Simulation summary

| formula | space group | system | theory | result |
|---|---|---|---|---|
| BiPd$_5$Mg$_4$(101) surface | P4/mmm | 9.5 Å film | LDA | density of states within about 0.2 eV of the Fermi level 0.447 states/eV per atom |
| AlPtLi$_2$ | F$\bar{4}$3m | - | PBEsol | density of states within about 0.2 eV of the Fermi level 0.338 states/eV per atom; mean Fermi velocity 8.660 10⁵ m/s |
| Sc$_5$MgN$_6$(010) surface | C2/m | 14.2 Å film | HISS | density of states within about 0.2 eV of the Fermi level 0.157 states/eV per atom |
| Sn$_6$Rh$_4$Ba(001) surface | I$\bar{4}$2m | 4.8 Å film | PBEsol | density of states within about 0.2 eV of the Fermi level 0.608 states/eV per atom |
| Mo2C | Pbcn | (110) surface, 3.7 Å film | r2SCAN | density of states within about 0.2 eV of the Fermi level 0.884 states/eV per atom |
| NiFeZrSi$_2$(100) surface | I$\bar{4}$m2 | 5.6 Å film | HSE06 | density of states within about 0.2 eV of the Fermi level 0.388 states/eV per atom; spin polarisation near the Fermi level 34.99 %; largest spin moment on one atom 2.607 μB |
| AgBa$_5$(110) surface | P4/mmm | 8.8 Å film | HISS | density of states within about 0.2 eV of the Fermi level 1.230 states/eV per atom |
| Zn$_4$Cu$_2$Mg(101) surface | I4/mmm | 7.7 Å film | HSE12s | density of states within about 0.2 eV of the Fermi level 0.304 states/eV per atom |